bixbyite indium sesquioxide, sodium atom occupying an indium lattice site (Na_In), charge state -2, S6 symmetry by PBEsol at r2SCAN's lattice -> average Na–O bond length over 6 bonds to the defect Na 2.332 angstrom